With LAK on r2SCAN geometries, we obtain for an O atom (bonded to 2 Ga and 2 Zn; 2.45 Å from the defect) at an O vacancy (charge +2; the missing O was bonded to 4 Ga; nearest metals Ga at 2.0 Å, Ga at 2.1 Å, Ga at 2.3 Å, Ga at 2.4 Å and Ga at 3.6 Å) in amorphous Ga-Zn-O with Ga:Zn = 5:1 (remark: such values missed their lab check; a learned potential made the glass; the sign means little, as η is near 1) a NQCC C_Q for ¹⁷O of 3.61 MHz.
With HSE06 on r2SCAN geometries, we obtain for an O atom (bonded to 3 In and 1 Zn; to 2 In and 1 Zn without the defect; 3.17 Å from the defect) at interstitial H (charge -1; as a hydroxyl; nearest metals Zn at 2.4 Å, Zn at 2.4 Å, Zn at 2.5 Å, In at 2.5 Å and In at 3.1 Å) in amorphous In-Zn oxide (In:Zn = 5:1) (remark: such values missed their lab check; a learned potential made the glass; metals trap two of the electrons, and in HSE06 such forms are almost never as stable as charge +1; includes a lasting rearrangement of the glass) a NQCC C_Q for ¹⁷O of -1.89 MHz.
With HSE06 on r2SCAN geometries, we obtain for an O atom (bonded to 1 Ga and 2 Zn; 3.50 Å from the defect) at an O vacancy with one H 2.3 Å away (charge -1; as H on metal; the missing O was bonded to 2 Ga and 1 Zn; the metals nearest to the vacant site are Ga at 1.6 Å, Ga at 1.8 Å, Zn at 2.5 Å, Zn at 2.9 Å and Zn at 3.3 Å) in amorphous Ga-Zn oxide (Ga:Zn = 1:5) (remark: such values missed their lab check; a learned potential made the glass; metals trap two of the electrons, and in HSE06 such forms are almost never as stable as charge +1) a NQCC C_Q for ¹⁷O of 6.00 MHz.
Calculations on an O atom (bonded to 2 Ga and 1 Zn; 3.81 Å from the defect) at interstitial H (charge -1; as H on metal; nearest metals Zn at 1.7 Å, Zn at 1.7 Å, Ga at 2.6 Å, Ga at 3.0 Å and Zn at 3.4 Å) in amorphous Ga-Zn-O with Ga:Zn = 1:1 with r2SCAN meta-GGA (remark: such values missed their lab check; a learned potential made the glass; the structure isn't a minimum in HSE06; usually not the lowest form at this charge) yield a NQCC C_Q for ¹⁷O of 5.61 MHz and a quadrupole asymmetry parameter η of 0.38.